First-principles data

PBEsol predicts that a neutral In vacancy in Pt4InP in P4/mmm (24-atom cell) has a density of states within about 0.4 eV of the Fermi level of 0.379 states/eV per atom. SevenNet-0 (machine-learned potential) predicts that substitutional Sc on the Ti site (Sc_Ti) in cubic TiMnPtAl in F-43m, no. 216 (1 out of 8) has a substitution energy of 0.14 eV. DD-PBE0 predicts that tetragonal Sr3Lu2O5Te in P4/mmm, no. 123 has a computed band gap of 3.34 eV. r²SCAN gives a hexagonal YbZnPb(10-10) slab in P6_3mc, no. 186 (4.1 Å slab) a mean distance to the nearest neighbour of 2.797 Å, a distance between the film's outermost nuclei of 2.774 Å and a shortest distance between two atoms of 2.640 Å. HISS gives the (100) surface of Zr2BN in Cmcm (8.3 Å film) a density of states within about 0.2 eV of the Fermi level of 0.311 states/eV per atom. PBEsol predicts that a tetragonal Zr8Cu(100) slab in I4/mmm, no. 139 (18.9 Å slab) has a density of states within about 0.2 eV of the Fermi level of 1.290 states/eV per atom. LDA gives substitutional Nb on the Ta site (Nb_Ta) in tetragonal TaVW4Mo2 in P-4m2, no. 115 (1 out of 4) (remark: doubtful: it includes the strain energy of another functional's geometry) a substitution energy of 0.15 eV. BEEF-vdW gives a tetragonal CaBi(110) slab in P4/mmm, no. 123 (10.5 Å slab) a surface energy of 0.43 J/m2. r²SCAN+rVV10 predicts that a 2D form of monoclinic ordered WS1.5Se0.5 in Cm, no. 8 (1-layer-thick film) (remark: doubtful) has an ionization energy of 5.93 eV. PET-MAD-S 1.6 (machine-learned potential) gives hexagonal Zr3Rh2AuAl3 in P-62m, no. 189 a bulk modulus of 144 GPa. AM05 predicts that a tetragonal FeAlGe(001) slab in P4/nmm, no. 129 (10.9 Å slab) (remark: doubtful: it includes the strain energy of another functional's geometry) has a surface energy of 1.55 J/m2. r²SCAN gives a neutral vacant Ga site (Va_Ga) (9-fold site) in trigonal Sc3IrGa5 in P31m, no. 157 (simulation box of 27 atoms) a mean outward shift of the defect site's first shell of neighbours of -0.010 Å and a largest shift of a host atom of 0.055 Å.